Computed values

Task: estimate the PBEsol on rescaled r²SCAN geometries result for an extra O atom in amorphous W2C (in one cell, at the most stable site, with nearby atoms W 2.02, W 2.05, W 2.09, W 2.16 Å away, without zero-point energy) (remark: not checked against measurements; a most stable site has a host atom moved to another place, and a lower one may have been missed; a learned potential made the glass).
Answer: dissolution energy per atom from gaseous triplet O2 at the most stable site -2.93 eV

Task: estimate the RPBE on rescaled r²SCAN geometries result for an excess boron atom in a-TiSi (in one cell, at the most stable site, with nearby atoms Si 2.00, Si 2.04, Si 2.04, Ti 2.34, Ti 2.47, Ti 2.49, Ti 2.54, Ti 2.60, Ti 2.74 Å away, without zero-point energy) (remark: not checked against measurements; a learned potential made the glass).
Answer: Es at the most stable site per atom (α-rhombohedral B reference) -0.57 eV

Q: What does RPBE on rescaled r²SCAN geometries give for an excess bromine atom in a-WN (in one cell, at the most stable site, with nearby atoms W 2.55, W 2.73, N 2.79, N 2.81, W 2.84, N 2.88 Å away, without zero-point energy) (remark: not checked against measurements; a most stable site has a host atom moved to another place, and a lower one may have been missed; a learned potential made the glass)?
A: The lowest site solution energy per atom referenced to gaseous Br2 is 0.56 eV.

Q: What does RPBE on rescaled r²SCAN geometries give for an excess nitrogen atom in a-Al60Ti40 (in one cell, at the most stable site, with nearby atoms Al 1.99, Ti 2.03, Ti 2.03, Al 2.05, Ti 2.21, Ti 2.26 Å away, without zero-point energy) (remark: not checked against measurements; a learned potential made the glass)?
A: The lowest site solution energy per atom referenced to gaseous N2 is -2.25 eV.

Task: estimate the RPBE on rescaled r²SCAN geometries result for an excess boron atom in a-Ti60Ni40 (in one cell, at the most stable site, with nearby atoms Ni 1.97, Ni 2.08, Ni 2.13, Ti 2.25, Ti 2.30, Ti 2.31, Ti 2.36, Ti 2.43 Å away, without zero-point energy) (remark: not checked against measurements; a learned potential made the glass).
Answer: Es at the most stable site per atom (α-rhombohedral B reference) -0.99 eV

Q: What does RPBE on rescaled r²SCAN geometries give for an excess oxygen atom in a-Hf41Si11N48 (averaged over supercells, no ZPE correction) (remark: not checked against measurements; a most stable site has a host atom moved to another place, and a lower one may have been missed; a learned potential made the glass)?
A: The dissolution energy per atom from gaseous triplet O2 at the most stable site is -4.53 eV.

Task: estimate the PBEsol on rescaled r²SCAN geometries result for an excess bromine atom in a-Ti35Si22N43 (energetically most favourable site in one cell, with titanium neighbours 2.52, 2.63, 2.69 and 2.71 Å away, ZPVE omitted) (remark: not checked against measurements; a site's energy may be too low, if the glass itself settled; a most stable site has a host atom moved to another place, and a lower one may have been missed; a learned potential made the glass).
Answer: lowest site solution energy per atom referenced to gaseous Br2 -0.60 eV

Task: estimate the PBEsol on rescaled r²SCAN geometries result for an excess bromine atom in a-Ti37Al27C36 (averaged over supercells, no ZPE correction) (remark: not checked against measurements; a most stable site has a host atom moved to another place, and a lower one may have been missed; a site's energy may be too low, if the glass itself settled; the glass itself settled at a site, which makes this unsure; a learned potential made the glass).
Answer: lowest site solution energy per atom referenced to gaseous Br2 -0.28 eV

Task: estimate the PBEsol on rescaled r²SCAN geometries result for an excess hydrogen atom in a-W2C (one simulation cell, energetically preferred site, three W atoms at 1.88, 1.93 and 2.00 Å, ZPE neglected) (remark: not checked against measurements; a learned potential made the glass).
Answer: lowest site solution energy per atom referenced to gaseous H2 -0.18 eV

Q: What does RPBE on rescaled r²SCAN geometries give for an excess fluorine atom in a-Ti47N33O20 (one simulation cell, energetically preferred site, three Ti atoms at 2.07, 2.15 and 2.17 Å, ZPE neglected) (remark: not checked against measurements; the glass itself settled at a site, which makes this unsure; a most stable site has a host atom moved to another place, and a lower one may have been missed; a learned potential made the glass)?
A: The lowest site solution energy per atom referenced to gaseous F2 is -4.35 eV.

Q: What does RPBE on rescaled r²SCAN geometries give for an excess helium atom in a-TiN (in one cell, at the most stable site, with nearby atoms N 2.33, N 2.43, Ti 2.43, N 2.47, Ti 2.87, Ti 2.88, Ti 2.89, Ti 3.05 Å away, without zero-point energy) (remark: not checked against measurements; a learned potential made the glass)?
A: The ΔE_sol,min per atom (He gas reference) is 0.75 eV.

Q: What does PBEsol on rescaled r²SCAN geometries give for an excess carbon atom in a-W4N (averaged over supercells, no ZPE correction) (remark: not checked against measurements; the glass itself settled at a site, which makes this unsure; a cell of the glass isn't fully settled; a most stable site has a host atom moved to another place, and a lower one may have been missed; a learned potential made the glass)?
A: The dissolution energy at the most stable site, per atom, with diamond as reference is -0.93 eV.

Q: What does DFT-r2SCAN give for an excess oxygen atom in a-Ta39Al14N47 (in one cell, at the most stable site, with nearby atoms Al 1.74, Ta 2.12, Ta 2.16 Å away, without zero-point energy) (remark: not checked against measurements; a most stable site has a host atom moved to another place, and a lower one may have been missed; a learned potential made the glass)?
A: The dissolution energy per atom from gaseous triplet O2 at the most stable site is -4.84 eV.

Q: What does PBEsol on rescaled r²SCAN geometries give for an excess oxygen atom in a-Zr41Si11N48 (energetically most favourable site in one cell, with zirconium neighbours 2.13, 2.16, 2.18 and 2.24 Å away, ZPVE omitted) (remark: not checked against measurements; a most stable site has a host atom moved to another place, and a lower one may have been missed; a learned potential made the glass)?
A: The dissolution energy per atom from gaseous triplet O2 at the most stable site is -4.68 eV.

Q: What does DFT-r2SCAN give for an excess boron atom in a-Al60Ti40 (averaged over supercells, no ZPE correction) (remark: not checked against measurements; a site's energy may be too low, if the glass itself settled; a most stable site has a host atom moved to another place, and a lower one may have been missed; a learned potential made the glass)?
A: The Es at the most stable site per atom (α-rhombohedral B reference) is -0.98 eV and the diffusion activation energy ED is 2.07 eV.

Q: What does DFT-r2SCAN give for an extra Cl atom in amorphous TiN (mean over cells, without zero-point energy) (remark: not checked against measurements; the glass itself settled at a site, which makes this unsure; a most stable site has a host atom moved to another place, and a lower one may have been missed; a site's energy may be too low, if the glass itself settled; a learned potential made the glass)?
A: The lowest site solution energy per atom referenced to gaseous Cl2 is -1.92 eV.

Q: What does RPBE on rescaled r²SCAN geometries give for an excess nitrogen atom in a-Ti37Al27C36 (in one cell, at the most stable site, with nearby atoms Al 2.06, Ti 2.06, Ti 2.09, Ti 2.09, Ti 2.10, Ti 2.14 Å away, without zero-point energy) (remark: not checked against measurements; a most stable site has a host atom moved to another place, and a lower one may have been missed; a learned potential made the glass)?
A: The lowest site solution energy per atom referenced to gaseous N2 is -1.48 eV.

Task: estimate the DFT-r2SCAN result for an extra B atom in amorphous WSi2 (in one cell, at the most stable site, with nearby atoms Si 2.20, W 2.23, Si 2.37, Si 2.37, W 2.39, W 2.41, W 2.45 Å away, without zero-point energy) (remark: not checked against measurements; the glass itself settled at a site, which makes this unsure; a site's energy may be too low, if the glass itself settled; a most stable site has a host atom moved to another place, and a lower one may have been missed; a learned potential made the glass).
Answer: Es at the most stable site per atom (α-rhombohedral B reference) -0.23 eV

Task: estimate the DFT-r2SCAN result for an extra C atom in amorphous Ta4N (mean over cells, without zero-point energy) (remark: not checked against measurements; a cell of the glass isn't fully settled; a most stable site has a host atom moved to another place, and a lower one may have been missed; the glass itself settled at a site, which makes this unsure; a learned potential made the glass).
Answer: dissolution energy at the most stable site, per atom, with diamond as reference -1.69 eV

Task: estimate the RPBE on rescaled r²SCAN geometries result for an excess oxygen atom in a-MoN (energetically most favourable site in one cell, with molybdenum neighbours 2.11, 2.12, 2.12 and 2.15 Å away, ZPVE omitted) (remark: not checked against measurements; a most stable site has a host atom moved to another place, and a lower one may have been missed; a learned potential made the glass).
Answer: dissolution energy per atom from gaseous triplet O2 at the most stable site -2.39 eV

Task: estimate the RPBE on rescaled r²SCAN geometries result for an excess carbon atom in a-W64B20N16 (one supercell, lowest-energy site, W at 2.06, 2.08, 2.12, 2.25 and 2.26 Å, without ZPE) (remark: not checked against measurements; a site's energy may be too low, if the glass itself settled; a most stable site has a host atom moved to another place, and a lower one may have been missed; a learned potential made the glass).
Answer: dissolution energy at the most stable site, per atom, with diamond as reference -0.50 eV